First-principles data

formula & symmetry & case & theory & remark & result & experiment \\
\hline
Ag8Cu8Ti4SeS15 & Cm & - & r2SCAN & - & theoretical widest gap in the density of states around E$_{F}$ 1.707 eV; theoretical electronic gap between occupied and empty levels 1.707 eV & - \\
CaMgGe & P4/nmm, No. 129 & antimony on the germanium site, 1 in 8 & r2SCAN & doubtful: the moment doesn't fit the electron count, so bands are partly filled on this k-mesh & theoretical widest gap in the density of states around E$_{F}$ 0.419 eV; theoretical electronic gap between occupied and empty levels 0.000 eV & - \\
Ga$_{6}$Se$_{5}$S & P3m1, No. 156 & - & SCAN+rVV10 & - & theoretical widest gap in the density of states around E$_{F}$ 1.325 eV; theoretical electronic gap between occupied and empty levels 1.325 eV & - \\
NaBeP & P$\bar{6}$m2, No. 187 & indium on the beryllium site, 1 in 12 & TASK & - & theoretical widest gap in the density of states around E$_{F}$ 1.238 eV; theoretical electronic gap between occupied and empty levels 0.000 eV & - \\
Y$_{3}$Sc$_{3}$In$_{2}$N$_{8}$ & Pm, No. 6 & mercury on the indium site (site 1 of 2), 1 in 4 & HSE06 & - & theoretical widest gap in the density of states around E$_{F}$ 1.200 eV; theoretical electronic gap between occupied and empty levels 0.000 eV & - \\
ordered Mg$_{0.25}$Hg$_{0.75}$Se$_{0.5}$Te$_{0.5}$ & Cmm2, No. 35 & - & HSE06 & - & theoretical widest gap in the density of states around E$_{F}$ 0.638 eV; theoretical electronic gap between occupied and empty levels 0.638 eV & - \\
CoTeMoO$_{6}$ & - & freestanding sheet & r²SCAN+rVV10 & - & theoretical widest gap in the density of states around E$_{F}$ 1.651 eV; theoretical electronic gap between occupied and empty levels 1.651 eV & - \\
chalcopyrite silver gallium sulfide & I$\bar{4}$2d, No. 122 & aluminum on the silver site, 1 in 8 & PBEsol & - & theoretical widest gap in the density of states around E$_{F}$ 0.691 eV; theoretical electronic gap between occupied and empty levels 0.000 eV & undoped AgGaS2 (chalcopyrite, I-42d): band gap 2.55 eV \\
CsAlTe$_{2}$ & I4/mcm, No. 140 & germanium on the aluminum site, 1 in 8 & TASK & - & theoretical widest gap in the density of states around E$_{F}$ 1.669 eV; theoretical electronic gap between occupied and empty levels 0.385 eV & - \\
GaAl2BAs4 & R3m & Sn substituting for Ga, 1 in 4 & optB88-vdW & - & theoretical widest gap in the density of states around E$_{F}$ 0.461 eV; theoretical electronic gap between occupied and empty levels 0.000 eV & - \\
ordered In$_{1.5}$Al$_{1.5}$BN$_{4}$ & Cmm2, No. 35 & neutral nitrogen-site vacancy (site 4 of 4), 32-atom cell & M06-2X & doubtful: a hybrid seldom loses a moment, so this one has probably kept a false state from its start & theoretical widest gap in the density of states around E$_{F}$ 2.062 eV; theoretical electronic gap between occupied and empty levels 0.000 eV; cell spin magnetic moment 0.000 Bohr magnetons; maximum site-projected spin moment 0.000 Bohr magnetons & - \\
KH & Fm-3m & Cs substituting for K, 1 in 16 & PBE0@PBE & - & theoretical widest gap in the density of states around E$_{F}$ 4.921 eV; theoretical electronic gap between occupied and empty levels 4.921 eV & - \\
Sr$_{2}$HFCl$_{2}$ & P$\bar{4}$m2, No. 115 & iodine on the chlorine site, 1 in 16 & r2SCAN & - & theoretical widest gap in the density of states around E$_{F}$ 4.792 eV; theoretical electronic gap between occupied and empty levels 4.792 eV & - \\
AlB$_{5}$N$_{6}$ & P3m1, No. 156 & - & HSE06 & - & theoretical widest gap in the density of states around E$_{F}$ 4.671 eV; theoretical electronic gap between occupied and empty levels 4.671 eV & - \\
ordered Sn$_{0.5}$Ge$_{0.5}$Se & Cm, No. 8 & neutral tin-site vacancy (site 2 of 4), 48-atom cell & HSE06 & doubtful: the cells may differ in a second way, such as a distortion that only some of them made, so their differences needn't come from the stated change & theoretical widest gap in the density of states around E$_{F}$ 0.233 eV & - \\
CuI$_{2}$O$_{6}$ & P2$_{1}$, No. 4 & - & r2SCAN & - & theoretical widest gap in the density of states around E$_{F}$ 1.377 eV; theoretical electronic gap between occupied and empty levels 1.330 eV & - \\
CdHgZn2Se4 & P-42m & neutral Hg vacancy, 32-atom cell & PBEsol & - & theoretical widest gap in the density of states around E$_{F}$ 0.541 eV; theoretical electronic gap between occupied and empty levels 0.000 eV & - \\
tavorite-type FeSO$_{4}$F & C2/c, No. 15 & manganese on the iron site, 1 in 4 & LDA+U & not the ground state & theoretical widest gap in the density of states around E$_{F}$ 1.367 eV; theoretical electronic gap between occupied and empty levels 1.367 eV & - \\
Ge$_{2}$OF$_{4}$ & Cc, No. 9 & neutral fluorine-site vacancy (site 1 of 4), 28-atom cell & r²SCAN+rVV10 & - & theoretical widest gap in the density of states around E$_{F}$ 2.454 eV; theoretical electronic gap between occupied and empty levels 1.579 eV & - \\
CsGaSe$_{2}$ & C2, No. 5 & neutral selenium-site vacancy (4-fold site), 32-atom cell & r2SCAN & - & theoretical widest gap in the density of states around E$_{F}$ 2.175 eV; theoretical electronic gap between occupied and empty levels 2.175 eV & - \\
Ga$_{3}$AlB$_{3}$N$_{7}$ & R3m, No. 160 & oxygen on the nitrogen site (site 7 of 7), 3.57% O & B1WC & - & theoretical widest gap in the density of states around E$_{F}$ 2.746 eV; theoretical electronic gap between occupied and empty levels 0.000 eV & - \\
thortveitite-type In2Ge2O7 & C2/m & Ag substituting for Ge, 1 in 6 & PBEsol & doubtful & theoretical widest gap in the density of states around E$_{F}$ 0.741 eV & undoped In2Ge2O7 (C2/m): band gap 4.43 eV \\
ordered Hf$_{0.5}$Zr$_{0.5}$S$_{0.5}$Se$_{1.5}$ & P$\bar{3}$m1, No. 164 & neutral sulfur on the selenium site (site 3 of 3), 48-atom cell & optB88-vdW & - & theoretical widest gap in the density of states around E$_{F}$ 0.315 eV; theoretical electronic gap between occupied and empty levels 0.315 eV & - \\
CsFeCl$_{4}$ (cesium tetrachloroferrate(III)) & Pnma, No. 62 & neutral interstitial lithium atom, 24-atom cell & r2SCAN & - & theoretical widest gap in the density of states around E$_{F}$ 1.833 eV; theoretical electronic gap between occupied and empty levels 0.021 eV & - \\